Formula  Symmetry  Functional  CBM effective mass [mₑ]
ordered Ga1.5Al0.5O3  Cm  PBE+D3(BJ)  0.25